Simulation summary

## cation-codoped polar orthorhombic HfO2 containing Sr (3.12% of cation sites) and Mo (3.12% of cation sites), fully relaxed, single Hf30SrMoO64 SQS
LDA results
remark: not checked against measurements
K_VRH: 223 GPa
modulus of rigidity (Hill average): 112 GPa

## HfO2 (orthorhombic, Pca21, polar) with 1.56% of the anions replaced by Se, unstrained Hf32O63Se supercell
r2SCAN+rVV10 results
remark: not checked against measurements
K_VRH: 221 GPa
modulus of rigidity (Hill average): 115 GPa

## cation-codoped polar orthorhombic HfO2 containing Sr (3.12% of cation sites) and W (3.12% of cation sites), fully relaxed, single Hf30SrWO64 SQS
r2SCAN results
remark: not checked against measurements
K_VRH: 198 GPa
modulus of rigidity (Hill average): 108 GPa